* GeO4Zr (space group I4_1/a, #88): r2SCAN electronic part of the relative permittivity (ε_el) 4.53, lowest zone-center optical phonon frequency 169 cm^-1, frequency of the highest optical mode at the Γ point (LO–TO splitting included) 833 cm^-1, mean infrared-active phonon frequency 260 cm^-1